Calculated properties

| formula | symmetry | theory | remark | formation energy [eV/atom] |
|---|---|---|---|---|
| trigonal Pb2MgS2Se | P3m1 | PBEsol | - | -0.8 |
| trigonal YCoTeSe | P3m1 | PET-OMat-S (machine-learned potential) | doubtful: it relaxed to a cell whose proportions differ from the given one's by over 8% | -0.8 |
| rhombohedral TiWCB | R3m | r2SCAN | - | -0.5 |
| hexagonal TaWCo6 | P-6m2 | rSCAN | doubtful: it includes the strain energy of another functional's geometry | 0.0 |
| tetragonal HgCdTe2 | P-4m2 | PET-OMat-S (machine-learned potential) | - | -0.3 |
| orthorhombic PbSi2CGe2 | Imm2 | MACE-MPA-0 (machine-learned potential) | - | 0.4 |
| tetragonal NiAuSi4 | P4/mmm | r2SCAN | doubtful: it includes the strain energy of another functional's geometry | 0.0 |
| tetragonal SrCa2F6 | I4/mmm | r2SCAN+D3(BJ) | - | -4.3 |